r2SCAN+D3(BJ) predicts that Cd substituting for Au (11-fold site) in Au4Ag7 (P-6m2) (1 in 16) has a density of states within about 0.4 eV of the Fermi level of 0.274 states/eV per atom.